{"compound": "orthorhombic NbAg3Se2Te2", "space_group": "Cmm2, #35", "system": "point defect Pb_Ag (site 2 of 2), 1 in 12", "method": "GGA-PBEsol", "remark": "doubtful: the moment doesn't fit the electron count, so bands are partly filled on this k-mesh", "calculated largest energy gap near the Fermi level [eV]": 0.951, "calculated HOMO-LUMO gap [eV]": 0.000}
{"compound": "monoclinic NbTaP2", "space_group": "Pm, #6", "method": "r²SCAN", "density ρ [g/cm^3]": 9.051, "mean distance to the closest neighbouring atom [Å]": 2.508, "average distance from Ta to its 7 nearest neighbors [Å]": 2.619, "average distance from Nb to its 7 nearest neighbors [Å]": 2.618}